Calculated properties

According to DFT-PBEsol, a (110) film of Mg2Sc3Ni2 (about 11 Å thick (on the ordered crystal's own axes), with Li for the outermost Mg) has a net spin moment of 0.04 μB/atom.